Simulation summary

crystal; symmetry; system; theory; remark; result
Si; Fd-3m; interstitial Mo at the Frank partial of interstitial type, Burgers vector 1/3⟨111⟩, line along ⟨110⟩, fault plane (111), core structure: 5/7 ring, with every atom fourfold, one defect per 15.4 Å of line; r2SCAN; this method missed its lab check; "binding energy to the dislocation in charge state 0 (positive = attractive) 0.76 eV; binding energy to the dislocation in charge state +1 (positive = attractive) 0.80 eV"
GaAs (gallium arsenide); F-43m, cubic; C on As's site at the Ga core of the perfect 60° dislocation, Burgers vector 1/2⟨110⟩, line along ⟨110⟩, glide plane (111), core structure: glide set, with a 5/7 ring and a single period, one defect per 16.0 Å of line; HSE06 on r²SCAN geometries; "the same calculation in r2SCAN missed its lab check in Si; includes the potential of a charged line, which depends on the cell"; "binding energy to the dislocation (positive = attractive) at a Fermi level 0.17 eV above the VBM 0.71 eV; binding energy to the dislocation (positive = attractive) at a Fermi level 1.08 eV above the VBM 0.71 eV"
SiC (silicon carbide); P6₃mc, hexagonal; Ni interstitial at the Si-core 90° basal Shockley partial dislocation, 4H polytype, Burgers vector 1/3⟨1-100⟩, line along ⟨11-20⟩, glide plane (0001), core structure: glide set, with the double-period reconstruction, one defect per 12.3 Å of line; r2SCAN; this method missed its lab check in Si; "binding energy to the dislocation in charge state 0 (positive = attractive) 1.47 eV; binding energy to the dislocation in charge state +1 (positive = attractive) 2.18 eV"
Mo (molybdenum); Im-3m, cubic; substitutional Re on the Mo site at the 1/2⟨111⟩ screw dislocation, b = 1/2⟨111⟩, ξ ∥ ⟨111⟩, defect repeated periodically every 8.1 Å along the line; RPBE on PBEsol geometries; the same calculation in r2SCAN missed its lab check in other metals; defect–dislocation binding energy, positive for attraction 0.11 eV
Ge (germanium); Fd-3m, cubic; substitutional Si on the Ge site at the 30° Shockley partial dislocation, Burgers vector 1/6⟨112⟩, line along ⟨110⟩, glide plane (111), core structure: glide set, with its core atoms paired along the line, one defect per 16.1 Å of line; dielectric-dependent r²SCAN hybrid on r²SCAN geometries; "the same calculation in r2SCAN missed its lab check in Si; an electronic state is unsure"; binding energy to the dislocation in charge state 0 (positive = attractive) 0.06 eV